compound & symmetry & functional & result \\
\hline
TaO$_{2}$(OH) & No. 46 & r2SCAN+rVV10 & potential well depth ΔE of the polar state 12.5 meV/atom; polarisation switching energy barrier E$_{b}$ 12.5 meV/atom \\
Ge$_{5}$Sb$_{2}$Se$_{8}$ & No. 8 & r2SCAN+rVV10, an upper bound & potential well depth ΔE of the polar state 8.6 meV/atom; polarisation switching energy barrier E$_{b}$ 8.6 meV/atom \\
Sr$_{2}$NbSbO$_{6}$ & No. 146 & r2SCAN, an upper bound & potential well depth ΔE of the polar state 48.2 meV/atom; polarisation switching energy barrier E$_{b}$ 48.2 meV/atom \\
H$_{3}$PO$_{2}$ & No. 36 & r2SCAN+rVV10 & potential well depth ΔE of the polar state 3.9 meV/atom; polarisation switching energy barrier E$_{b}$ 3.9 meV/atom \\
NaOH·H$_{2}$O & No. 7 & rev-vdW-DF2 & potential well depth ΔE of the polar state 9.3 meV/atom; polarisation switching energy barrier E$_{b}$ 9.3 meV/atom \\
2H-LiNbSe$_{2}$ & - & r2SCAN+rVV10, an upper bound & potential well depth ΔE of the polar state 0.0 meV/atom; polarisation switching energy barrier E$_{b}$ 0.0 meV/atom \\
MoTiNa$_{2}$O$_{6}$ & R3 & r2SCAN, an upper bound & potential well depth ΔE of the polar state 16.8 meV/atom; polarisation switching energy barrier E$_{b}$ 16.8 meV/atom \\
KNdGeS4 & P21 & DFT-r2SCAN & potential well depth ΔE of the polar state 7.6 meV/atom \\
CsAcGeSe$_{4}$ & No. 4 & DFT-r2SCAN & potential well depth ΔE of the polar state 2.8 meV/atom \\
boehmite (AlO(OH)) & No. 36 & r2SCAN+D4 & potential well depth ΔE of the polar state 35.4 meV/atom; polarisation switching energy barrier E$_{b}$ 35.4 meV/atom \\
MnSn$_{2}$F$_{6}$ & No. 42 & r2SCAN+rVV10, an upper bound & potential well depth ΔE of the polar state 34.9 meV/atom; polarisation switching energy barrier E$_{b}$ 34.9 meV/atom \\
H2O2 & P41212 & r2SCAN+D4 & potential well depth ΔE of the polar state 0.0 meV/atom; polarisation switching energy barrier E$_{b}$ 0.0 meV/atom \\
AgTmGe$_{2}$Se$_{4}$ & No. 8 & r2SCAN+rVV10 & potential well depth ΔE of the polar state 20.7 meV/atom; polarisation switching energy barrier E$_{b}$ 20.7 meV/atom \\
NbReO$_{6}$ & No. 107 & vdW-DF-cx & potential well depth ΔE of the polar state 18.0 meV/atom; polarisation switching energy barrier E$_{b}$ 18.0 meV/atom \\
Na$_{3}$YF$_{6}$ & No. 7 & r2SCAN, an upper bound & potential well depth ΔE of the polar state 9.3 meV/atom; polarisation switching energy barrier E$_{b}$ 9.3 meV/atom \\
Sr$_{2}$DyNbO$_{6}$ & No. 14 & r2SCAN, an upper bound & potential well depth ΔE of the polar state 0.0 meV/atom; polarisation switching energy barrier E$_{b}$ 0.0 meV/atom \\